Computed values

When Sr₂AgSc₂Ge₂VO₁₂ in Ibca, orthorhombic is calculated with DFT-r2SCAN, the maximum over directions of the r2SCAN lattice thermal conductivity (LTC) at 300 K is 3.22 W/mK. We ran DFT-r2SCAN on delta-LaB₃O₆ and found that its maximum over directions of the r2SCAN lattice thermal conductivity (LTC) at 300 K is 5.99 W/mK. We ran DFT-r2SCAN on BaPbHf₂B₄O₁₂ in R32, rhombohedral and found that its maximum over directions of the r2SCAN lattice thermal conductivity (LTC) at 300 K is 1.92 W/mK. We ran DFT-r2SCAN on ZnLu₂BaO₅ in Pnma, orthorhombic (temperature: 300) and found that its maximum over directions of the r2SCAN lattice thermal conductivity (LTC) at 300 K is 5.34 W/mK, its directionally averaged lattice thermal conductivity κ_l at 300 K for a monoisotopic composition (Peierls–Boltzmann equation, r2SCAN) is 4.63 W/mK, its four-phonon contribution to the total scattering rate of heat-carrying phonons at 300 K (BTE, r2SCAN) is 5.5 %, its phonon MFP at 50% of cumulative κ_L at 300 K from the Boltzmann transport equation with r2SCAN is 48.3 nm, its lattice thermal conductivity κ_a at 300 K from r2SCAN BTE calculations is 4.13 W/mK and its lattice thermal conductivity along the b axis at 300 K (BTE, r2SCAN) is 5.34 W/mK. When Sn3Ta4O13 in R3 (temperature: 300) is calculated with DFT-r2SCAN, the maximum over directions of the r2SCAN lattice thermal conductivity (LTC) at 300 K is 1.45 W/mK, the directionally averaged lattice thermal conductivity κ_l at 300 K for a monoisotopic composition (Peierls–Boltzmann equation, r2SCAN) is 1.33 W/mK, the four-phonon contribution to the total scattering rate of heat-carrying phonons at 300 K (BTE, r2SCAN) is 20.4 %, the phonon MFP at 50% of cumulative κ_L at 300 K from the Boltzmann transport equation with r2SCAN is 4.6 nm, the lattice thermal conductivity κ_a at 300 K from r2SCAN BTE calculations is 1.45 W/mK and the lattice thermal conductivity along the b axis at 300 K (BTE, r2SCAN) is 1.45 W/mK. When TlBiHf₂B₄O₁₂ in R-3, rhombohedral (temperature: 300) is calculated with DFT-r2SCAN, the maximum over directions of the r2SCAN lattice thermal conductivity (LTC) at 300 K is 2.10 W/mK, the directionally averaged lattice thermal conductivity κ_l at 300 K for a monoisotopic composition (Peierls–Boltzmann equation, r2SCAN) is 1.64 W/mK, the four-phonon contribution to the total scattering rate of heat-carrying phonons at 300 K (BTE, r2SCAN) is 13.2 %, the phonon MFP at 50% of cumulative κ_L at 300 K from the Boltzmann transport equation with r2SCAN is 8.8 nm, the lattice thermal conductivity κ_a at 300 K from r2SCAN BTE calculations is 2.10 W/mK and the lattice thermal conductivity along the b axis at 300 K (BTE, r2SCAN) is 2.10 W/mK. We ran DFT-r2SCAN on Mo₃Y₂O₁₂ in P-1, triclinic (temperature: 300) and found that its maximum over directions of the r2SCAN lattice thermal conductivity (LTC) at 300 K is 2.06 W/mK, its directionally averaged lattice thermal conductivity κ_l at 300 K for a monoisotopic composition (Peierls–Boltzmann equation, r2SCAN) is 1.83 W/mK, its four-phonon contribution to the total scattering rate of heat-carrying phonons at 300 K (BTE, r2SCAN) is 10.1 %, its phonon MFP at 50% of cumulative κ_L at 300 K from the Boltzmann transport equation with r2SCAN is 10.0 nm, its lattice thermal conductivity κ_a at 300 K from r2SCAN BTE calculations is 1.93 W/mK and its lattice thermal conductivity along the b axis at 300 K (BTE, r2SCAN) is 1.97 W/mK. We ran DFT-r2SCAN on Mg₁₁Ba₂Tl₂Sb₂F₃₄ in P-1, triclinic (temperature: 300) and found that its maximum over directions of the r2SCAN lattice thermal conductivity (LTC) at 300 K is 1.43 W/mK, its directionally averaged lattice thermal conductivity κ_l at 300 K for a monoisotopic composition (Peierls–Boltzmann equation, r2SCAN) is 1.32 W/mK, its four-phonon contribution to the total scattering rate of heat-carrying phonons at 300 K (BTE, r2SCAN) is 13.6 %, its phonon MFP at 50% of cumulative κ_L at 300 K from the Boltzmann transport equation with r2SCAN is 14.7 nm, its lattice thermal conductivity κ_a at 300 K from r2SCAN BTE calculations is 1.34 W/mK and its lattice thermal conductivity along the b axis at 300 K (BTE, r2SCAN) is 1.35 W/mK.